Co<sub>5</sub>PdCu<sub>2</sub>O<sub>2</sub> in I4/mmm, #139 by DFT-PBEsol => theoretical bandgap energy 0.00 eV
SbP<sub>5</sub> in Cm, #8, neutral P vacancy (V<sub>P</sub>) (site 4 of 5), 60-atom cell, Sb-rich growth conditions by HSE06+D3(BJ) (remark: doubtful: it includes the strain energy of another functional's geometry) => defect formation energy 2.02 eV
Au<sub>2</sub>AgZn<sub>4</sub> in R-3m, #166, (10-11) facet, thickness t = 7.4 Å by DFT-r2SCAN => specific surface energy 1.04 J/m²
La<sub>2</sub>AgSi<sub>2</sub> in C2/m, #12, (010) facet, thickness t = 8.9 Å by MS-PBEl => work function Φ 2.99 eV
MoPt in P4/mmm, #123, (101) facet, thickness t = 9.0 Å by r²SCAN+SOC => work function Φ 5.05 eV
AlIn<sub>4</sub>As<sub>2</sub>Sb<sub>3</sub> in Cm, #8 by DFT (LDA) (remark: doubtful: it includes the strain energy of another functional's geometry) => formation energy -0.15 eV/atom
CaAuInGa in Cmc21, (110) surface, 4.2 Å film by DFT-PBEsol => specific surface energy 0.99 J/m²
CdSn2Te3 in I4/mmm, (100) surface, 6.6 Å film by WC (remark: doubtful: it includes the strain energy of another functional's geometry) => specific surface energy 0.55 J/m²